[r2SCAN meta-GGA] Zr3NiIr2Zn3 (P-62m): average Zr Bader charge = 1.67 e, average Ni Bader charge = -0.86 e, average Ir Bader charge = -1.92 e, average Zn Bader charge = -0.11 e
[r2SCAN meta-GGA] Ca6MgNi (R-3m): average Ca Bader charge = 0.88 e, average Mg Bader charge = -2.31 e, average Ni Bader charge = -2.99 e
[r2SCAN+rVV10] C17H15N3O4S (P-1): average C Bader charge = 0.11 e, average H Bader charge = 0.07 e, average O Bader charge = -0.93 e, average N Bader charge = -0.75 e, average S Bader charge = 3.07 e
[r2SCAN+rVV10] Bi2Te3 (Pnma): average Bi Bader charge = 0.77 e, average Te Bader charge = -0.51 e
[r2SCAN meta-GGA] Ba3Cu11 (Immm): average Ba Bader charge = 1.17 e, average Cu Bader charge = -0.32 e
[r2SCAN meta-GGA] La3Gd5O12 (I212121): average La Bader charge = 2.10 e, average Gd Bader charge = 2.12 e, average O Bader charge = -1.41 e
[r2SCAN+U+rVV10] NaSn2VBr8 (P2/m): average Na Bader charge = 0.87 e, average Sn Bader charge = 1.21 e, average V Bader charge = 1.63 e, average Br Bader charge = -0.62 e
[r2SCAN meta-GGA] La2Pd3GaSi4 (P-4m2): average La Bader charge = 1.55 e, average Pd Bader charge = -1.08 e, average Ga Bader charge = 0.04 e, average Si Bader charge = 0.03 e
[r2SCAN meta-GGA] Y8AsP3S4 (R-3m): average Y Bader charge = 1.80 e, average As Bader charge = -1.93 e, average P Bader charge = -2.03 e, average S Bader charge = -1.60 e
[r2SCAN+rVV10] AcTeCl (Pnma): average Ac Bader charge = 2.05 e, average Te Bader charge = -1.23 e, average Cl Bader charge = -0.82 e
[r2SCAN meta-GGA] YCo4Ge (Cmmm): average Y Bader charge = 1.69 e, average Co Bader charge = -0.25 e, average Ge Bader charge = -0.67 e
[r2SCAN+rVV10] Ag2BiGeS4 (Pmn21): average Ag Bader charge = 0.43 e, average Bi Bader charge = 1.00 e, average Ge Bader charge = 1.35 e, average S Bader charge = -0.80 e
[r2SCAN meta-GGA] BiCu3S4 (Pmn21): average Bi Bader charge = 1.27 e, average Cu Bader charge = 0.60 e, average S Bader charge = -0.77 e
[r2SCAN+rVV10] La4ScTe7 (Cm): average La Bader charge = 1.69 e, average Sc Bader charge = 1.65 e, average Te Bader charge = -1.20 e
[r2SCAN meta-GGA] Ti4Nb2Sn3C3 (C2/c): average Ti Bader charge = 1.48 e, average Nb Bader charge = 1.27 e, average Sn Bader charge = -0.81 e, average C Bader charge = -2.01 e
[r2SCAN+rVV10] Rb2NaCmBr6 (Fm-3m): average Rb Bader charge = 0.90 e, average Na Bader charge = 0.86 e, average Bader charge of Cm = 1.92 e, average Br Bader charge = -0.76 e
[r2SCAN+rVV10] Tl3AgS2 (C2/m): average Tl Bader charge = 0.49 e, average Ag Bader charge = 0.38 e, average S Bader charge = -0.92 e
[r2SCAN meta-GGA] Cu4SnS4 (P21/c): average Cu Bader charge = 0.50 e, average Sn Bader charge = 1.47 e, average S Bader charge = -0.87 e
[r2SCAN meta-GGA] TbAgAs2 (Pnma): average Tb Bader charge = 1.68 e, average Ag Bader charge = 0.01 e, average As Bader charge = -0.85 e
[r2SCAN meta-GGA] NbVCo2Ge2 (Pm): average Nb Bader charge = 1.28 e, average V Bader charge = 1.16 e, average Co Bader charge = -0.83 e, average Ge Bader charge = -0.39 e
[r2SCAN meta-GGA] YMg6Zn6 (Immm): average Y Bader charge = 1.35 e, average Zn Bader charge = -1.49 e
[r2SCAN+rVV10] LuI3 (R-3): average Lu Bader charge = 1.92 e, average I Bader charge = -0.64 e
[r2SCAN meta-GGA] CrPt2Cu (I4/mmm): average Cr Bader charge = 1.14 e, average Pt Bader charge = -0.70 e, average Cu Bader charge = 0.26 e
[r2SCAN+rVV10] In3AsSe3 (Cm): average In Bader charge = 1.02 e, average As Bader charge = -0.84 e, average Se Bader charge = -0.74 e